Formula; Symmetry; System; Method; Remark; Result
CdHg₂S₂Se; Cmc2₁; -; PET-MAD-S 1.6 (machine-learned potential); without LO-TO splitting; top zone-centre optical mode 275 cm⁻¹
Be₂Zn₅S₇; R3m; ε_biax = +2% in the (0001) plane; DFT-PBEsol; -; atomic volume 18.3 Å³/atom
Y2SO6; I-42m; -; DFT-HSE06; -; electron effective mass 1.17 m0
AgAu₃Ga₄O₈; R-3m; -; DFT-PBEsol; -; B0 169 GPa
delta-Al3Ni2; P-3m1; +4.5% shear strain between [1-100] and [11-20]; PBEsol+DMFT; -; "maximum long-time d-shell magnetic moment in the paramagnetic phase 0.025 Bohr magnetons; largest instantaneous d-shell moment m_inst 0.937 Bohr magnetons; quasiparticle mass enhancement 1.101"
B8 AlP; -; ε_biax = -0.75% in the (11-20) plane; MS2; -; density of states N(E) averaged over approximately EF ± 0.2 eV 0.112 states/eV per atom
LaAuO₃; Pm-3m; -; DFT-PBEsol; -; calculated band gap 0.00 eV
MgRh₄CoGa₂; P4/mmm; applied [001]–[110] shear of +3.6%; DFT-r2SCAN; -; magnetization M 0.42 Bohr magnetons per atom
KAlSeS; C2; -; DFT-HSE06; -; atomic volume 29.4 Å³/atom
Mg₂Pb₃Se₃S₂; Imm2; -; DFT-r2SCAN; -; atomic volume 25.0 Å³/atom
ordered K₂LiAl₀.₅Ga₀.₅P₂; I222; at 8 GPa; DFT-HSE06; -; "longest Ga–X distance (X = first-shell neighbor) 2.376 angstrom; volumetric strain -15.71 %"
ordered SnCd₃Se₃Te₀.₅S₀.₅; Imm2; cell parameters taken from Sn₂Ge₆Se₆TeS; DFT-HSE06; -; calculated band gap 0.00 eV
La₄NiPdN₄; Cmmm; ε_biax = +3.6% in the (001) plane; PET-OMat-S (machine-learned potential); -; atomic volume 18.4 Å³/atom
PbZn₃Te₄; R3m; -; SCAN+rVV10; -; electron effective mass 0.50 m0
CdPbF₆; R-3; -; PET-MAD-S 1.6+D3(BJ) (machine-learned potential); -; heat of formation -2.14 eV/atom
Ga4Se3S; P63mc; +2.4% uniaxial strain along [1-100]; rev-vdW-DF2; -; atomic volume 24.5 Å³/atom